DFT results

When F2 H4 P2 Sn1 in C2/m, no. 12 is calculated with rVV10, the directionally averaged hole effective mass (harmonic mean) is 0.460 m_0.

We ran EV93 on Sc2AlF9 in P-3m1 (remark: doubtful) and found that its directionally averaged hole effective mass (harmonic mean) is 3.343 m_0.

We ran N12 on Cu1 Lu1 O2 in R-3m, no. 166 (remark: doubtful) and found that its directionally averaged hole effective mass (harmonic mean) is 2.055 m_0.

We ran rVV10 on Pt1 S6 Sn2 in C2/m, no. 12 and found that its directionally averaged hole effective mass (harmonic mean) is 0.471 m_0, its VRH shear modulus G is 24.49 GPa, its VRH Young's modulus is 61.28 GPa and its ν_VRH is 0.251.

When S4 Sn1 Zr1 in P2/m, no. 10 is calculated with r2SCAN+D3(BJ) (remark: doubtful: the gap is so narrow that the bands may be inverted), the directionally averaged hole effective mass (harmonic mean) is 0.647 m_0.

We ran DFT (PBEsol) on Mg1 O8 S2 Sr1 in R-3, no. 148 (remark: doubtful) and found that its directionally averaged hole effective mass (harmonic mean) is 3.033 m_0.

When Al1 Ir1 Li1 Ta1 in F-43m, no. 216 is calculated with DFT (PBEsol), the directionally averaged hole effective mass (harmonic mean) is 0.272 m_0, the VRH shear modulus G is 106.5 GPa, the VRH Young's modulus is 269.5 GPa, the stiffness matrix element C11 is 280.7 GPa and the stiffness matrix element C12 is 147.2 GPa.

We ran DFT (PBEsol) on Ca4 Mg1 O5 in I4/m, no. 87 and found that its directionally averaged hole effective mass (harmonic mean) is 0.841 m_0, its VRH shear modulus G is 82.77 GPa, its VRH Young's modulus is 201.9 GPa, its stiffness matrix element C11 is 233.0 GPa and its stiffness matrix element C12 is 67.29 GPa.